Calculated properties

r2SCAN+rVV10 run on Bi2Tl3Cs in C2/m, no. 12 finished: heat of formation = -0.20 eV per atom
r2SCAN+rVV10 run on Ba3In4Bi4 in Immm, (013) surface finished: surface energy = 0.53 J m⁻²
DFT-HSE06 run on orthorhombic LaScO3 in Pnma (remark: without LO-TO splitting) finished: maximum zone-center phonon frequency (no LO-TO splitting) = 673 1/cm
r2SCAN+rVV10 run on Bi8Ga15RuP8 in C2, no. 5, (011) surface plane finished: surface energy = 0.73 J m⁻²